Calculated properties

Mn4GaSe8 [F-43m]
functional: r²SCAN+rVV10
net spin moment: 1.15 Bohr magnetons per atom

Ag$_{5}$Au$_{2}$In$_{5}$(SO$_{4}$)$_{12}$ [#2]
functional: DFT-HSE06
net spin moment: 0.00 Bohr magnetons per atom

B$_{2}$SeS [#156]
functional: optB86b-vdW
net spin moment: 0.00 Bohr magnetons per atom

KSr$_{2}$NClF [#156]
functional: DFT-r2SCAN
net spin moment: 0.00 Bohr magnetons per atom